Computed values

When CuAgBa2S2F2 (space group P-4m2, #115) is calculated with r²SCAN, the Ag–S nearest-neighbor distance is 2.57 Å, the Cu–S nearest-neighbor distance is 2.57 Å and the Ba–F nearest-neighbor distance is 2.62 Å.
We ran r²SCAN on Pt2Ge (space group I4/mmm) and found that its small-sphere absorption in water over the 400–700 nm range is 20 μm²/μm³ and its small-sphere absorption in water over the 700–1350 nm range is 4.9 μm²/μm³.